DFT results

When the (100) surface of U2Co2In [P4/mbm] (7.3 Å film) is calculated with GGA-PBEsol, the net magnetic moment is 0.6 μB per atom.

When the (10-10) D019 GaFe3 surface [P63/mmc, no. 194] (film 13.2 angstroms in thickness) is calculated with GAM, the net magnetic moment is 1.9 μB per atom.

When the (11-20) Ti2TaO6 surface [P-31m, no. 162] (film 9.9 angstroms in thickness) is calculated with HSE06, the net magnetic moment is 0.1 μB per atom.

When the (100) Ni5Pd4Fe4 surface [I4/m, no. 87] (film 9.4 angstroms in thickness) is calculated with GGA-PBEsol, the net magnetic moment is 1.3 μB per atom.

When the (11-20) CoRu2 surface [P-6m2, no. 187] (film 6.6 angstroms in thickness) is calculated with BLYP, the net magnetic moment is 0.6 μB per atom.

We ran r²SCAN+rVV10 on the (100) surface of Sr2MnO3Cl [P4/nmm] (9.6 Å film) and found that its net magnetic moment is 0.6 μB per atom.

When the (100) NdSF surface [P4/nmm, no. 129] (film 3.9 angstroms in thickness) is calculated with r²SCAN, the net magnetic moment is 1.0 μB per atom.

When Fe3Co2Mn [P-3m1, no. 164] is calculated with vdW-DF-C09, the net magnetic moment is 2.0 μB per atom.

We ran PBEsol+SOC on Ir3Fe13 [P4/mmm, no. 123] and found that its net magnetic moment is 2.2 μB per atom.

When the (001) surface of CoNi4 [I4/m] (3.5 Å film) is calculated with PBEsol+SOC, the net magnetic moment is 0.9 μB per atom.

We ran HSE06 on GaCoGe [P4/nmm, no. 129] and found that its net magnetic moment is 0.3 μB per atom.

When the (100) NiNbSi2 surface [P4/nmm, no. 129] (film 8.9 angstroms in thickness) is calculated with HISS, the net magnetic moment is 0.2 μB per atom.